r2SCAN+rVV10 predicts that a lone Au atom adsorbed on Cu(100) with both in-plane lattice constants expanded by 1.5% has a shortest distance to an Cu atom at the transition state of the lowest-barrier hop of 2.43 Å, a z_TS − z_top(clean) for the lowest-barrier hop of 1.99 Å, a QTAIM (Bader) charge at the saddle point of the lowest-barrier hop of -0.37 e and a magnitude of the Hirshfeld atomic spin population N↑ − N↓ of the adatom at the easiest hop's saddle point of 0.00 μ_B.